Ag2 Ba2 S2 Se1 (space group P1̄, No. 2)
functional: rMS-RPBEl
calculated widest band gap in the vicinity of the Fermi level: 1.271 eV
calculated ε(lowest unoccupied) − ε(highest occupied): 1.271 eV

Pd1 Ru3 Ti8 (space group P4/mmm, No. 123)
functional: rVV10
density of electronic states g(E) within roughly 0.4 eV on either side of the Fermi level: 0.934 states/eV per atom

S1 Se2 Te1 W2 (space group P3m1, No. 156), neutral vacancy on the Se sublattice (V_Se) (site 1 of 2), calculated in a cell of 24 atoms
functional: DD-r2SCANH
calculated widest band gap in the vicinity of the Fermi level: 0.851 eV
calculated ε(lowest unoccupied) − ε(highest occupied): 0.851 eV

Cd4 S1 Se1 Te2 (space group P4̄m2, No. 115), neutral Te antisite on the Se site (Te_Se), 32-atom supercell, elemental reference states
functional: MACE-MPA-0 (machine-learned potential)
formation enthalpy: 0.3 eV

D019 Mg₃Y (space group P6₃/mmc, No. 194), neutral vacancy on the Mg sublattice (V_Mg), calculated in a cell of 24 atoms
functional: DFT (PBEsol)
density of electronic states g(E) within roughly 0.4 eV on either side of the Fermi level: 0.815 states/eV per atom

Au2 Ba1 Ge1 Te4 (space group I222, No. 23), Al replacing Ge (Al_Ge), substituted fraction x = 1/4
functional: HSE06 hybrid DFT
remark: doubtful: it includes the strain energy of another functional's geometry
ΔE_sub: -0.7 eV

Au1 Pt2(110) slab (space group I4/mmm, No. 139), 9.9 Å thick layer
functional: LDA (VWN)
density of electronic states g(E) within roughly 0.2 eV on either side of the Fermi level: 1.395 states/eV per atom

Al2 C2 Nb1 Zr3 (space group P3m1, No. 156)
functional: PET-OMAD-S (machine-learned potential)
VRH shear modulus G: 83.81 GPa
E_VRH: 204.9 GPa
C11: 231.6 GPa
C12: 68.13 GPa
C13: 72.83 GPa
C33: 217.9 GPa

C4 Ta1 Ti4 V3 (space group R3m, No. 160)
functional: r2SCAN meta-GGA
lattice parameter a: 5.970 Å
lattice constant c: 14.44 Å

Ca3 Pd4 Y1 (space group P4/mmm, No. 123)
functional: DFT (PBEsol)
lattice parameter a: 3.473 Å
lattice constant c: 13.89 Å
mass per unit volume: 6.292 g/cm3
average nearest-neighbor distance: 2.973 Å
average nearest-neighbor distance around Y (CN = 8): 2.931 Å

neptunium triiodide (space group Cmcm, No. 63), 2D sheet, thickness of 3 layers
functional: r2SCAN+D3(BJ)
maximum local spin moment: 3.867 Bohr magnetons

As2 Cu1 Y2 (space group P6₃/mmc, No. 194)
functional: DFT (PBEsol)
wavenumber of the lowest-lying optical phonon at the Brillouin zone centre (negative if imaginary): 72.05 cm⁻¹

Ag2 Sn1 (space group I4/mmm, No. 139)
functional: DFT (PBEsol)
remark: doubtful
mean magnitude of the group velocity on the Fermi surface: 9.872 10⁵ m/s

Cu4 Hf2 Ni3 (space group C2/m, No. 12)
functional: SG4
calculated bandgap: 0.0 eV

Ca2Rh4NiB4 (space group Fmmm), Hf substituting for Ca, 1 in 8
functional: DFT (PBEsol)
density of electronic states g(E) within roughly 0.4 eV on either side of the Fermi level: 0.242 states/eV per atom

Ta1 Te8 Zr3 (space group R3̄m, No. 166)
functional: HSE06+D3(BJ)
calculated bandgap: 0.0 eV